Computed values

r²SCAN run on interstitial O at the metastable form of the coincidence interface of Al3Sc(111) with N-terminated wurtzite AlN(000-1), most stable site, one solute atom per 1.16 nm², matched at 4:13 surface cells, rotated by 13.9°, AlN strained by 3.2% and 3.2% (remark: an idealized interface, with no sites tried inside the AlN; the clean interface may be only metastable) finished: shortest O-Al distance from the solute = 1.95 Å, shortest O-Sc distance from the solute = 2.04 Å, Bader charge of the O solute = -1.56 e, atomic volume of the O solute (Voronoi) = 13.0 Å3
r²SCAN run on interstitial O at the metastable form of the coincidence interface of RuAl(110) with O-terminated α-quartz SiO2(0001), most stable site, one solute atom per 1.26 nm², matched at 10:6 surface cells, rotated by 0°, SiO2 strained by 1.1% and -1% (remark: an idealized interface, with no sites tried inside the SiO2; the partner has distorted; the clean interface may be only metastable; may not be fully relaxed; the host has moments that may be an artifact; the interface was relaxed in a higher electronic state) finished: shortest O-Al distance from the solute = 1.74 Å, shortest O-Ru distance from the solute = 2.19 Å, Bader charge of the O solute = -1.55 e, atomic volume of the O solute (Voronoi) = 14.1 Å3
r²SCAN run on Σ5 (310)[001] symmetric tilt grain boundary in CsCl-type NiAl containing interstitial O, most stable site, one solute atom per 0.78 nm² finished: shortest O-Al distance from the solute = 1.78 Å, atomic volume of the O solute (Voronoi) = 10.7 Å3